DFT results

Q: What does DFT-r2SCAN give for an In atom (bonded to 6 O; to 5 O without the defect; 2.80 Å from the defect) at interstitial H (charge -1; as a hydroxyl; nearest metals Ga at 2.4 Å, Ga at 2.5 Å, Zn at 2.5 Å, Ga at 2.8 Å and In at 2.8 Å) in non-crystalline InGaZnO4 formed by cooling at 3 kelvin per picosecond (remark: such values missed their lab check, which had only other elements; a learned potential made the glass; the structure isn't a minimum in HSE06; metals trap two of the electrons, and in HSE06 such forms are almost never as stable as charge +1; includes a lasting rearrangement of the glass)?
A: The quadrupole coupling C_Q of ¹¹⁵In is 99 MHz and the field-gradient asymmetry η is 0.67.

Q: What does rev-vdW-DF2 give for the step Al(CH3CH(CH2)CH3)(CH2CHCH2)* → Al(CH2CHCH2)* + CH3CH(CH2)CH3* on the Al/Rh-terminated RhAl(110) surface (remark: this method puts whole depositions too far uphill)?
A: The reaction energy (each species adsorbed separately) is 0.47 eV.

Q: What does r2SCAN + Landauer transport give for the Mo-terminated A15 Mo3Si(001) / 7 atomic planes of N-terminated rock-salt TiN(111) / Mo-terminated A15 Mo3Si(001) junction (listed bottom to top, 3:10:3 surface-cell match, strain ≤ 3.9%, close-packed rows parallel) (remark: this method missed its lab check on sharp joins of pure metals; an idealized interface; may not be converged; a lower structure may exist)?
A: The specific resistance is 3.71 fΩ m², the mean electron reflection probability is 75.1 % and the Landauer conductance per area is 0.2024 ×10¹⁵ S/m².

Q: What does HSE06 (relaxed in HSE06) + transition-state theory with r2SCAN prefactors give for V_O in a-Ga-Zn-O (Ga:Zn = 2:1) (S1 (168-atom structural model)) (remark: a learned potential made the glass; not checked against measurements)?
A: The log10 of the defect's diffusivity in cm²/s (at 100 °C, Fermi level at the conduction band minimum, with trapping at charge 0) is -33.6, the log10 of the defect's diffusivity in cm²/s (at 200 °C, Fermi level at the conduction band minimum, with trapping at charge 0) is -26.6, the log10 of the defect's diffusivity in cm²/s (at 300 °C, Fermi level at the conduction band minimum, with trapping at charge 0) is -22.1 and the log10 of the defect's diffusivity in cm²/s (at 400 °C, Fermi level at the conduction band minimum, with trapping at charge 0) is -18.9.

Q: What does B2GP-PLYP-D3(BJ)//ωB97X-D3(BJ) give for the gas-phase dissociative electron attachment e⁻ + TiMe3 → TiMe2 + CH3⁻ (remark: not checked against measurements)?
A: The thermochemical threshold energy at 0 K is 2.75 eV.

Q: What does r2SCAN+rVV10 give for the polar AbA BcB configuration of parallel bilayer MoSe2 (stacking order: bottom → top, anions: uppercase, doping: symmetric dual gate, carrier temperature: 300 K, geometry: fixed) (remark: not checked against measurements)?
A: The share of the carriers on layer 1 from the bottom with 3×10¹³ holes per cm² is 0.47, the share of the carriers on layer 2 from the bottom with 3×10¹³ holes per cm² is 0.53, the share of the carriers on layer 1 from the bottom with 1×10¹³ holes per cm² is 0.47, the share of the carriers on layer 2 from the bottom with 1×10¹³ holes per cm² is 0.53, the share of the carriers on layer 1 from the bottom with 0.3×10¹³ holes per cm² is 0.47 and the share of the carriers on layer 2 from the bottom with 0.3×10¹³ holes per cm² is 0.53.

Q: What does r2SCAN + SOC + Boltzmann transport with a constant relaxation time give for GeHfIr (Pnma) (r2SCAN-optimized geometry with lattice parameters b < a < c) (remark: the same calculation in r2SCAN missed its lab check on Hall coefficients for a constant mean free path; the mean Hall coefficient's sign depends on the scattering that is assumed)?
A: The ordinary weak-field Hall coefficient at 295 K (negative if electron-like) (field along a) is 0.804 ×10⁻¹⁰ m³/C, the ordinary weak-field Hall coefficient at 295 K (negative if electron-like) (field along b) is 0.259 ×10⁻¹⁰ m³/C, the ordinary weak-field Hall coefficient at 295 K (negative if electron-like) (field along c) is 0.102 ×10⁻¹⁰ m³/C and the ordinary weak-field Hall coefficient at 295 K (negative if electron-like) (averaged over directions) is 0.388 ×10⁻¹⁰ m³/C.

Task: estimate the r2SCAN+rVV10 result for a dangling bond of N3≡Ga• type near the SiO2 interface with both polar faces of GaN (0.7 Å into the GaN from interface 1, the Ga face, (0001), of GaN against SiO2, total charge 0, reaction: Ga-H + HF → Ga-F + H2) (remark: one path at one site in one model; the H2 is bound to the site; an end point may not be fully relaxed; not checked against measurements).
Answer: energy of the initial state relative to the neutral passivated site alone and HF in the gas -0.38 eV and reaction energy from separated reactants to separated products -0.75 eV